According to r2SCAN, w-AlN with 6.25% Si and 2.08% compensating vacancies on the cation sublattice ((0001) film, εxx = εyy = +2%, single SQS cell (Al44Si3N48)) (remark: not checked against measurements) has a static dielectric tensor component ε11 = ε22 at constant strain (3 ∥ c) of 8.31 and a static dielectric constant parallel to c at constant strain, ε∥^S of 9.73. At the LDA level, wurtzite GaN co-doped with Zn (4.17% of cation sites) and Ti (4.17% of cation sites) (unstressed, disorder represented by a single Ga44Zn2Ti2N48 quasirandom cell) (remark: not checked against measurements) shows a static dielectric tensor component ε11 = ε22 at constant strain (3 ∥ c) of 10.17 and a static dielectric constant parallel to c at constant strain, ε∥^S of 11.39. According to r2SCAN, wurtzite AlN co-doped with Mg (16.7% of cation sites) and Ta (8.33% of cation sites) ((0001) film, εxx = εyy = +2%, single SQS cell (Al36Mg8Ta4N48)) (remark: not checked against measurements) has a static dielectric tensor component ε11 = ε22 at constant strain (3 ∥ c) of 8.88 and a static dielectric constant parallel to c at constant strain, ε∥^S of 11.07. At the PBEsol level, Ga-doped wurtzite Al0.67Sc0.33N with Ga on 8.33% of cation sites ((0001) film, εxx = εyy = +3%, single SQS cell (Al28Sc16Ga4N48)) (remark: not checked against measurements) shows a static dielectric tensor component ε11 = ε22 at constant strain (3 ∥ c) of 10.67 and a static dielectric constant parallel to c at constant strain, ε∥^S of 18.42. At the r²SCAN+rVV10 level, Y-doped wurtzite AlN with Y on 8.33% of cation sites ((0001) film, εxx = εyy = -1%, single SQS cell (Al44Y4N48)) (remark: not checked against measurements) shows a static dielectric tensor component ε11 = ε22 at constant strain (3 ∥ c) of 8.31 and a static dielectric constant parallel to c at constant strain, ε∥^S of 10.01. At the r²SCAN+rVV10 level, Sc-doped wurtzite GaN with Sc on 41.7% of cation sites ((0001) film, εxx = εyy = -3%, single SQS cell (Ga28Sc20N48)) (remark: not checked against measurements) shows a static dielectric tensor component ε11 = ε22 at constant strain (3 ∥ c) of 10.50 and a static dielectric constant parallel to c at constant strain, ε∥^S of 12.04. At the LDA level, w-Zn0.67Mg0.33O with 12.5% Al and 6.25% compensating vacancies on the cation sublattice (unstressed, disorder represented by a single Zn23Mg16Al6O48 quasirandom cell) (remark: not checked against measurements) shows a static dielectric tensor component ε11 = ε22 at constant strain (3 ∥ c) of 7.28 and a static dielectric constant parallel to c at constant strain, ε∥^S of 8.90. At the LDA level, Ga-doped wurtzite Al0.67Sc0.33N with Ga on 25% of cation sites (unstressed, disorder represented by a single Al20Sc16Ga12N48 quasirandom cell) shows a static dielectric tensor component ε11 = ε22 at constant strain (3 ∥ c) of 10.24 and a static dielectric constant parallel to c at constant strain, ε∥^S of 13.57. At the PBEsol level, wurtzite AlN with Hf on 6.25% of the cation sites and compensating vacancies on 2.08% of the cation sites ((0001) film at 0% biaxial strain, one quasi-random Al44Hf3N48 cell) (remark: not checked against measurements) shows a static dielectric tensor component ε11 = ε22 at constant strain (3 ∥ c) of 8.79 and a static dielectric constant parallel to c at constant strain, ε∥^S of 10.75. According to LDA, B-doped wurtzite Al0.75Sc0.25N with B on 8.33% of cation sites ((0001) film, εxx = εyy = +1%, single SQS cell (Al32Sc12B4N48)) (remark: not checked against measurements) has a static dielectric tensor component ε11 = ε22 at constant strain (3 ∥ c) of 10.27 and a static dielectric constant parallel to c at constant strain, ε∥^S of 13.50. At the r2SCAN level, wurtzite AlN with 41.7% Sc on the cation sublattice, the Sc atoms occupying only every other basal plane (σ = 0, Al28Sc20N48 supercell) shows a static dielectric tensor component ε11 = ε22 at constant strain (3 ∥ c) of 10.13 and a static dielectric constant parallel to c at constant strain, ε∥^S of 11.86. At the r²SCAN+rVV10 level, wurtzite AlN with Be on 25% of the cation sites and Ti on 25% of the cation sites (stress-free, one quasi-random Al24Be12Ti12N48 cell) (remark: functionals disagree widely) shows a static dielectric tensor component ε11 = ε22 at constant strain (3 ∥ c) of 11.39 and a static dielectric constant parallel to c at constant strain, ε∥^S of 31.01. According to PBEsol, Y-doped wurtzite GaN with Y on 8.33% of cation sites ((0001) film, εxx = εyy = +1%, single SQS cell (Ga44Y4N48)) (remark: not checked against measurements) has a static dielectric tensor component ε11 = ε22 at constant strain (3 ∥ c) of 11.00 and a static dielectric constant parallel to c at constant strain, ε∥^S of 12.56. At the r2SCAN level, La-doped wurtzite Al0.75Sc0.25N with La on 16.7% of cation sites ((0001) film, εxx = εyy = +2%, single SQS cell (Al28Sc12La8N48)) (remark: not checked against measurements) shows a static dielectric tensor component ε11 = ε22 at constant strain (3 ∥ c) of 13.41 and a static dielectric constant parallel to c at constant strain, ε∥^S of 17.28. According to r2SCAN, wurtzite-type Al0.75Sc0.25N doped with zinc on 2.08% of the cation sites and oxygen on 2.08% of the anion sites (unstressed, disorder represented by a single Al35Sc12ZnN47O quasirandom cell) has a static dielectric tensor component ε11 = ε22 at constant strain (3 ∥ c) of 9.16 and a static dielectric constant parallel to c at constant strain, ε∥^S of 11.95. At the r2SCAN level, Er-doped wurtzite AlN with Er on 25% of cation sites (unstressed, disorder represented by a single Al36Er12N48 quasirandom cell) shows a static dielectric tensor component ε11 = ε22 at constant strain (3 ∥ c) of 9.42 and a static dielectric constant parallel to c at constant strain, ε∥^S of 11.97. At the r2SCAN level, La-doped wurtzite AlN with La on 8.33% of cation sites ((0001) film, εxx = εyy = -1%, single SQS cell (Al44La4N48)) (remark: not checked against measurements) shows a static dielectric tensor component ε11 = ε22 at constant strain (3 ∥ c) of 9.30 and a static dielectric constant parallel to c at constant strain, ε∥^S of 11.18. According to PBEsol, In-doped wurtzite GaN with In on 8.33% of cation sites ((0001) film, εxx = εyy = 0%, single SQS cell (Ga44In4N48)) (remark: not checked against measurements) has a static dielectric tensor component ε11 = ε22 at constant strain (3 ∥ c) of 10.44 and a static dielectric constant parallel to c at constant strain, ε∥^S of 11.57. According to r2SCAN, wurtzite Al0.75Sc0.25N with Zn on 8.33% of the cation sites and Hf on 8.33% of the cation sites (stress-free, one quasi-random Al28Sc12Hf4Zn4N48 cell) has a static dielectric tensor component ε11 = ε22 at constant strain (3 ∥ c) of 9.85 and a static dielectric constant parallel to c at constant strain, ε∥^S of 13.85. According to PBEsol, wurtzite GaN co-doped with Mg (12.5% of cation sites) and Si (12.5% of cation sites) (unstressed, disorder represented by a single Ga36Mg6Si6N48 quasirandom cell) (remark: not checked against measurements) has a static dielectric tensor component ε11 = ε22 at constant strain (3 ∥ c) of 10.18 and a static dielectric constant parallel to c at constant strain, ε∥^S of 11.23. At the PBEsol level, wurtzite AlN co-doped with Mg (8.33% of cation sites) and Ti (8.33% of cation sites) ((0001) film, εxx = εyy = 0%, single SQS cell (Al40Mg4Ti4N48)) (remark: not checked against measurements) shows a static dielectric tensor component ε11 = ε22 at constant strain (3 ∥ c) of 9.13 and a static dielectric constant parallel to c at constant strain, ε∥^S of 11.77. At the PBEsol level, wurtzite Al0.75Sc0.25N with Zn on 18.8% of the cation sites and compensating vacancies on 6.25% of the N sites (stress-free, one quasi-random Al27Sc12Zn9N45 cell) shows a static dielectric tensor component ε11 = ε22 at constant strain (3 ∥ c) of 9.81 and a static dielectric constant parallel to c at constant strain, ε∥^S of 14.19. According to LDA, La-doped wurtzite Al0.75Sc0.25N with La on 8.33% of cation sites ((0001) film, εxx = εyy = -3%, single SQS cell (Al32Sc12La4N48)) (remark: not checked against measurements) has a static dielectric tensor component ε11 = ε22 at constant strain (3 ∥ c) of 11.28 and a static dielectric constant parallel to c at constant strain, ε∥^S of 14.28. According to r2SCAN, wurtzite GaN with Hf on 6.25% of the cation sites and compensating vacancies on 2.08% of the cation sites (stress-free, one quasi-random Ga44Hf3N48 cell) (remark: not checked against measurements) has a static dielectric tensor component ε11 = ε22 at constant strain (3 ∥ c) of 10.01 and a static dielectric constant parallel to c at constant strain, ε∥^S of 11.38.